Simulation summary

## Fe3Pt2 in P4/mmm, spin-polarized, FM
r2SCAN results
total magnetic moment per atom: 1.96 μ_B/atom

## ordered Hf0.5Zr0.5O2 in P-4m2, biaxially strained by +2.4% in the (001) plane, cell otherwise fixed
MACE-MPA-0 (machine-learned potential) results
elastic strain energy: 22.38 meV/atom
mean in-plane stress σ∥ (positive = tensile): 12.38 GPa

## Hg3S2Se in P3m1
LDA results
lowest Γ-point phonon frequency excluding acoustic modes (imaginary reported as negative): 20.71 cm-1

## Ga2SeS, sheet, +2% biaxial strain in its plane
HSE06@PBE results
remark: doubtful
VBM depth below vacuum: 6.31 eV